Computed values

- tetragonal FeRhSe2 (space group P-4m2, #115), 2D sheet, 2L: HSE06+D3(BJ) calculated bandgap 0.0 eV
- orthorhombic MgP2 (space group Pna2_1, #33): r2SCAN meta-GGA calculated widest gap in the density of states around EF 1.542 eV, calculated highest occupied to lowest unoccupied eigenvalue gap 1.542 eV
- monoclinic Ti3Nb2C4 (space group C2/m, #12): r2SCAN meta-GGA DOS near EF (about ±0.2 eV) 0.335 states/eV per atom
- rhombohedral Sr2YAsO6 (space group R-3, #148), Si_As center, 1/4 substitution: r²SCAN+D3(BJ)-ATM substitution energy E_sub -2.2 eV
- NaAsS2 (space group Cc), neutral As-on-Na antisite, 32-atom cell, from the pure elements: HSE06 hybrid DFT (remark: doubtful: it includes the strain energy of another functional's geometry) ΔEf 3.6 eV
- rhombohedral Ni3Se2 (space group R32), (0001) surface, 9.5 Å film: HSE06 hybrid DFT (remark: doubtful: it includes the strain energy of another functional's geometry) surface energy 1.3 J/m²
- monoclinic CsRbAg2ZrTe4 (space group P2, #3), neutral V_Ag center (site 2 of 2), 36-atom simulation cell: HSE06 hybrid DFT calculated widest gap in the density of states around EF 2.091 eV, calculated highest occupied to lowest unoccupied eigenvalue gap 0.000 eV
- tetragonal ordered In0.5Ga0.5As0.5Sb0.5 (110) (space group P4mm, #99), d_slab = 13.4 Å: r2SCAN meta-GGA DOS near EF (about ±0.2 eV) 0.344 states/eV per atom
- orthorhombic Cd2HgS3 (space group Cmc2_1, #36): TM (remark: doubtful: it includes the strain energy of another functional's geometry) E_f -0.4 eV per atom
- AlAsSiS (space group P3m1), sheet, 1 layer: HSE06+D3 cleavage energy Ecl 0.2 J/m²
- tetragonal PdNi2Al3 (space group P4/mmm, #123): HSE06 hybrid DFT (remark: doubtful: it includes the strain energy of another functional's geometry) E_f -0.8 eV per atom
- FeCu4Pd4 (space group I4/mmm): r2SCAN meta-GGA DOS near EF (about ±0.4 eV) 0.467 states/eV per atom, spin polarization P close to the Fermi level -38.06 %, highest spin moment of any atom 3.445 Bohr magnetons
- tetragonal IrRh2Pt (110) (space group P4/mmm, #123), d_slab = 7.6 Å: r2SCAN meta-GGA mean nearest-neighbour distance 2.629 Å, height difference between the highest and lowest nuclei in the film 5.692 Å, minimum interatomic distance 2.595 Å
- rhombohedral Cu7Al6 (10-11) (space group R-3m, #166), d_slab = 4.1 Å: r2SCAN meta-GGA workfunction 4.4 eV
- trigonal ordered In0.5Al1.5BP3 (space group P3m1, #156), neutral V_B center (site 1 of 2), 36 atoms per supercell, pure elements as reference: mBEEF (remark: doubtful: it includes the strain energy of another functional's geometry) ΔEf 1.9 eV
- Sc2Te3 (space group C2/m): MS1 calculated bandgap 0.3 eV
- monoclinic ordered AgAl0.5Ga0.5S2 (space group C2, #5): DFT (PBEsol) (remark: doubtful: it relaxed to a cell whose proportions differ from the given one's by over 8%) calculated bandgap 1.4 eV
- orthorhombic Fe5Pt3 (space group Cmmm, #65), neutral V_Fe center (site 3 of 3), 32-atom simulation cell: OFR2 DOS near EF (about ±0.4 eV) 0.811 states/eV per atom, spin polarization P close to the Fermi level -52.94 %, total spin moment ms of the cell 60.24 Bohr magnetons, highest spin moment of any atom 3.013 Bohr magnetons
- tetragonal LaNiRhSn2 (100) (space group P4/nmm, #129), d_slab = 6.6 Å: HSE06 hybrid DFT workfunction 3.9 eV
- SrMgAu2Ge2 (space group P-3m1), (11-20) surface, 8.9 Å film: HSE06 hybrid DFT (remark: doubtful) DOS near EF (about ±0.2 eV) 0.381 states/eV per atom
- trigonal Sr2MgS3 (10-10) (space group P-3m1, #164), d_slab = 10.5 Å: HISS calculated bandgap 2.8 eV
- tetragonal SrPdAuSi2 (100) (space group I-4m2, #119), d_slab = 6.5 Å: DFT (PBEsol) workfunction 3.9 eV
- orthorhombic Ag2CuZn3 (010) (space group Cmmm, #65), d_slab = 6.3 Å: WC (remark: doubtful: it includes the strain energy of another functional's geometry) surface energy 1.6 J/m²
- Mg2Pd3Sn (space group P-3m1), (10-10) surface, 11.7 Å film: HSE06 hybrid DFT (remark: doubtful: it includes the strain energy of another functional's geometry) surface energy 1.1 J/m²